Simulation summary

Q: What does r²SCAN on HSE06 geometries give for the vacancy-magnesium pair (V<sub>Al</sub>–Mg<sub>Al</sub>) in w-AlN (charge -1, spin 3/2, about Cs symmetry, nucleus: N with 2 Al at 1.83 Å and 1 Mg at 2.02 Å, with the most spin) (remark: in a test radical the isotropic part was over 25% off the all-electron value)?
A: The ¹⁴N isotropic hyperfine coupling constant is 17.2 MHz and the axial part b of the ¹⁴N hyperfine interaction (A∥ = a<sub>iso</sub> + 2b) is 11.7 MHz.